{"compound": "tetragonal ZrLaGe", "space_group": "P4/nmm", "method": "r2SCAN", "lattice constant a [Å]": 4.312, "lattice constant c [Å]": 8.303, "density [g/cm³]": 6.512, "mean distance to the nearest neighbour [Å]": 3.006}
{"compound": "tetragonal calcium wolframate", "method": "r2SCAN", "lattice constant a [Å]": 5.259, "lattice constant c [Å]": 11.36, "density [g/cm³]": 6.088, "mean distance to the nearest neighbour [Å]": 1.906, "observed": "a = 5.243, c = 11.374 Å (scheelite), density = 6.16 g/cm³ (scheelite)"}
{"compound": "hexagonal strontium monotelluride (SrTe)", "space_group": "P6_3/mmc", "system": "under uniaxial strain of -2.4% in the [11-20] direction", "method": "r2SCAN", "lattice constant a [Å]": 4.668, "lattice constant c [Å]": 8.146, "density [g/cm³]": 4.729, "mean distance to the nearest neighbour [Å]": 3.355, "shortest distance from Te to its first shell of neighbours [Å]": 3.355, "longest distance from Te to its first shell of neighbours [Å]": 3.372, "observed": "unstrained SrTe (rock-salt, Fm-3m): density = 4.83 g/cm³"}
{"compound": "cubic ordered Mg0.75Hg0.25S", "space_group": "P-43m", "system": "under 4 GPa", "method": "r2SCAN", "lattice constant a [Å]": 5.608, "density [g/cm³]": 3.782, "mean distance to the nearest neighbour [Å]": 2.414, "shortest distance from Hg to its first shell of neighbours [Å]": 2.523, "longest distance from Hg to its first shell of neighbours [Å]": 2.523, "change in volume [%]": -5.702}
{"compound": "Cs2TlGaCl6", "space_group": "Fm-3m", "method": "r2SCAN", "lattice constant a [Å]": 10.80, "density [g/cm³]": 3.966, "mean distance to the nearest neighbour [Å]": 2.734}
{"compound": "orthorhombic In4NP3", "space_group": "Pmm2", "method": "r2SCAN", "lattice constant a [Å]": 4.011, "lattice constant b [Å]": 8.091, "lattice constant c [Å]": 5.625, "density [g/cm³]": 5.150, "mean distance to the nearest neighbour [Å]": 2.368}
{"compound": "rhombohedral discandium trisulfide (Sc2S3)", "space_group": "R-3c", "method": "r2SCAN", "lattice constant a [Å]": 6.453, "lattice constant c [Å]": 17.62, "density [g/cm³]": 2.918, "mean distance to the nearest neighbour [Å]": 2.555, "observed": "Sc2S3 (Fddd): density = 2.91 g/cm³"}
{"compound": "monoclinic Mg2Si2P3As", "space_group": "C2", "method": "r2SCAN", "lattice constant a [Å]": 11.77, "lattice constant b [Å]": 5.751, "lattice constant c [Å]": 5.789, "density [g/cm³]": 2.638, "mean distance to the nearest neighbour [Å]": 2.337, "β of the conventional cell [°]": 118.9}
{"compound": "orthorhombic PtRhMoW", "space_group": "Pmmm", "method": "r2SCAN", "lattice constant a [Å]": 3.840, "lattice constant b [Å]": 3.844, "lattice constant c [Å]": 4.027, "density [g/cm³]": 16.14, "mean distance to the nearest neighbour [Å]": 2.717}
{"compound": "trigonal W2Ti", "space_group": "P-3m1", "method": "r2SCAN", "lattice constant a [Å]": 4.458, "lattice constant c [Å]": 2.776, "density [g/cm³]": 14.44, "mean distance to the nearest neighbour [Å]": 2.719, "shortest distance from W to another atom [Å]": 2.702}
{"compound": "tetragonal ordered Sc0.5Al0.5N", "space_group": "P4/mmm", "system": "under 6 GPa", "method": "r2SCAN", "lattice constant a [Å]": 3.025, "lattice constant c [Å]": 4.288, "density [g/cm³]": 4.230, "mean distance to the nearest neighbour [Å]": 2.139, "shortest distance from Sc to its first shell of neighbours [Å]": 2.139, "longest distance from Sc to its first shell of neighbours [Å]": 2.144}
{"compound": "rhombohedral LaK2RbCl6", "space_group": "R3", "system": "under uniaxial strain of +3% in the [0001] direction", "method": "r2SCAN", "lattice constant a [Å]": 7.766, "density [g/cm³]": 2.345, "mean distance to the nearest neighbour [Å]": 2.913, "shortest distance from Cl to its first shell of neighbours [Å]": 2.807, "longest distance from Cl to its first shell of neighbours [Å]": 3.235, "mean transverse strain [%]": -0.887}
{"compound": "CsCl-type CsI", "space_group": "Pm-3m", "method": "r2SCAN", "lattice constant a [Å]": 4.614, "density [g/cm³]": 4.393, "mean distance to the nearest neighbour [Å]": 3.996, "shortest distance from Cs to another atom [Å]": 3.996, "observed": "a = 4.56 Å (CsCl type), density = 4.529 g/cm³ (CsCl type, 295 K, X-ray)"}
{"compound": "tetragonal AuPtPd2", "space_group": "P4/mmm", "method": "r2SCAN", "lattice constant a [Å]": 2.794, "lattice constant c [Å]": 8.007, "density [g/cm³]": 16.07, "mean distance to the nearest neighbour [Å]": 2.780}
{"compound": "rhombohedral MnCr3Hf2", "space_group": "R-3m", "system": "under uniaxial strain of +1.2% in the [11-20] direction", "method": "r2SCAN", "lattice constant a [Å]": 4.961, "lattice constant c [Å]": 12.11, "density [g/cm³]": 10.87, "mean distance to the nearest neighbour [Å]": 2.614, "shortest distance from Mn to its first shell of neighbours [Å]": 2.474, "longest distance from Mn to its first shell of neighbours [Å]": 2.480}
{"compound": "wurtzite carborundum", "system": "under uniaxial strain of -4.5% in the [0001] direction", "method": "r2SCAN", "lattice constant a [Å]": 3.088, "lattice constant c [Å]": 4.820, "density [g/cm³]": 3.346, "mean distance to the nearest neighbour [Å]": 1.843, "shortest distance from C to its first shell of neighbours [Å]": 1.843, "longest distance from C to its first shell of neighbours [Å]": 1.871, "observed": "unstrained SiC (wurtzite, P63mc): a = 3.076, c = 5.048 Å (298 K); unstrained SiC (α (2H), P63mc): density = 3.18 g/cm³ (single crystal, whiskers)"}
{"compound": "rhombohedral Al2GaInN4", "space_group": "R3m", "method": "PBEsol", "lattice constant a [Å]": 3.216, "lattice constant c [Å]": 31.82, "density [g/cm³]": 5.146, "mean distance to the nearest neighbour [Å]": 1.926}
{"compound": "rhombohedral GaIn4As3Sb2", "space_group": "R3m", "method": "r2SCAN", "lattice constant a [Å]": 4.391, "lattice constant c [Å]": 53.95, "density [g/cm³]": 5.516, "mean distance to the nearest neighbour [Å]": 2.654, "shortest distance from In to its first shell of neighbours [Å]": 2.631, "longest distance from In to its first shell of neighbours [Å]": 2.828}
{"compound": "orthorhombic Ru2LaP2", "space_group": "Fmmm", "method": "r2SCAN", "lattice constant a [Å]": 5.690, "lattice constant b [Å]": 5.692, "lattice constant c [Å]": 11.00, "density [g/cm³]": 7.514, "mean distance to the nearest neighbour [Å]": 2.506, "mean distance from La to its 16 nearest neighbours [Å]": 3.336}
{"compound": "cubic AlB3N4", "space_group": "P-43m", "system": "under uniaxial strain of +1.5% in the [111] direction", "method": "r2SCAN", "lattice constant a [Å]": 3.837, "density [g/cm³]": 3.393, "mean distance to the nearest neighbour [Å]": 1.638, "shortest distance from N to its first shell of neighbours [Å]": 1.618, "longest distance from N to its first shell of neighbours [Å]": 1.787, "mean transverse strain [%]": -0.209}
{"compound": "orthorhombic CuRhZr4", "space_group": "Cmmm", "method": "r2SCAN", "lattice constant a [Å]": 4.643, "lattice constant b [Å]": 10.76, "lattice constant c [Å]": 4.632, "density [g/cm³]": 7.622, "mean distance to the nearest neighbour [Å]": 2.846}
{"compound": "Pb4SnTe5", "space_group": "R-3m", "system": "-2% biaxial strain in the (0001) plane", "method": "r2SCAN", "lattice constant a [Å]": 4.505, "lattice constant c [Å]": 57.48, "density [g/cm³]": 7.818, "mean distance to the nearest neighbour [Å]": 3.222, "shortest distance from Te to its first shell of neighbours [Å]": 3.176, "longest distance from Te to its first shell of neighbours [Å]": 3.251}
{"compound": "NiAl3", "space_group": "Cmcm", "method": "r2SCAN", "lattice constant a [Å]": 3.637, "lattice constant b [Å]": 8.556, "lattice constant c [Å]": 7.418, "density [g/cm³]": 4.018, "mean distance to the nearest neighbour [Å]": 2.446, "observed": "NiAl3 (ε, Pnma): density = 3.95 g/cm³"}
{"compound": "monoclinic FeCaOS", "space_group": "P2_1", "system": "+1.2% (100) biaxial strain", "method": "HSE06", "lattice constant a [Å]": 3.744, "lattice constant b [Å]": 5.834, "lattice constant c [Å]": 6.921, "density [g/cm³]": 3.293, "mean distance to the nearest neighbour [Å]": 2.151, "shortest distance from Ca to its first shell of neighbours [Å]": 2.311}